According to r²SCAN molecular dynamics, a recoiling B atom in BN in F-43m (bonded to 4 N, 184-atom cell at 0 K, kicked along [1 1 0.17], 28° from pointing at a bonded neighbour, on a line that passes 0.3 Å from the B atom 2.5 Å ahead, one trajectory after a recoil of 51.4 eV) has a time of maximum potential energy of 28.6 fs, a PKA displacement magnitude Δr at maximum E_pot of 3.51 Å, a minimum B–B distance reached in the cell of 1.11 Å, a B–N distance of closest approach in the simulation cell of 0.96 Å and a minimum N–N distance reached in the cell of 1.86 Å.